hexagonal MgZnSe<sub>2</sub>(10-10) surface in P6<sub>3</sub>mc, d<sub>slab</sub> = 7.1 Å by GGA-PBEsol → ⟨d<sub>NN</sub>⟩ 2.411 Å, geometric slab thickness excluding atomic radii 6.477 Å, shortest interatomic distance d<sub>min</sub> 2.370 Å
trigonal Al<sub>3</sub>P<sub>2</sub>As(11-20) surface in P3m1, d<sub>slab</sub> = 7.8 Å by GGA-PBEsol → ⟨d<sub>NN</sub>⟩ 2.356 Å, geometric slab thickness excluding atomic radii 6.580 Å, shortest interatomic distance d<sub>min</sub> 2.327 Å
rhombohedral Li<sub>2</sub>BiNbO<sub>6</sub>(11-20) surface in R-3, d<sub>slab</sub> = 10.5 Å by GGA-PBE → ⟨d<sub>NN</sub>⟩ 1.956 Å, geometric slab thickness excluding atomic radii 9.786 Å, shortest interatomic distance d<sub>min</sub> 1.775 Å
cubic PbGe(110) surface in F-43m, d<sub>slab</sub> = 4.6 Å by GGA-PBE → ⟨d<sub>NN</sub>⟩ 2.764 Å, geometric slab thickness excluding atomic radii 2.939 Å, shortest interatomic distance d<sub>min</sub> 2.764 Å
omega-phase zirconium(0001) surface, d<sub>slab</sub> = 5.2 Å by r²SCAN → ⟨d<sub>NN</sub>⟩ 2.895 Å, geometric slab thickness excluding atomic radii 2.811 Å, shortest interatomic distance d<sub>min</sub> 2.811 Å
rock-salt CaSe in Fm-3m, (001) surface, 14.7 Å film by GGA-PBEsol → ⟨d<sub>NN</sub>⟩ 2.904 Å, geometric slab thickness excluding atomic radii 11.83 Å, shortest interatomic distance d<sub>min</sub> 2.863 Å
YMnAl in P4/nmm, (100) surface, 8.4 Å film by GGA-PBEsol → ⟨d<sub>NN</sub>⟩ 2.550 Å, geometric slab thickness excluding atomic radii 6.491 Å, shortest interatomic distance d<sub>min</sub> 2.399 Å
zinc oxide, (10-10) thin film, around 8 angstroms thick, outermost oxygen swapped out for tellurium by GGA-PBEsol → ⟨d<sub>NN</sub>⟩ 2.065 Å, thickness excluding van der Waals radii 8.882 Å, distance from a substituent to the closest unsubstituted atom of the slab 2.634 Å
WSi2, (110) film, about 11 Å thick, with Mo for the outermost W by GGA-PBEsol → ⟨d<sub>NN</sub>⟩ 2.538 Å, thickness excluding van der Waals radii 9.072 Å, distance from a substituent to the closest unsubstituted atom of the slab 2.496 Å
monoclinic PtNiGeSi(010) surface in P2<sub>1</sub>/m, d<sub>slab</sub> = 7.2 Å by GGA-PBE → ⟨d<sub>NN</sub>⟩ 2.331 Å, geometric slab thickness excluding atomic radii 5.734 Å, shortest interatomic distance d<sub>min</sub> 2.261 Å
MnNbO4 in I-4m2, (100) surface, 3.9 Å film by GGA-PBE → ⟨d<sub>NN</sub>⟩ 1.863 Å, geometric slab thickness excluding atomic radii 3.038 Å, shortest interatomic distance d<sub>min</sub> 1.770 Å
TaN in P-62m, (10-11) surface, 9.7 Å film by GGA-PBEsol → ⟨d<sub>NN</sub>⟩ 2.043 Å, geometric slab thickness excluding atomic radii 9.013 Å, shortest interatomic distance d<sub>min</sub> 1.978 Å